Simulation summary

HSE06 gives orthorhombic P4S5 (space group P212121, No. 19) a calculated direct gap Eg^dir of 3.31 eV.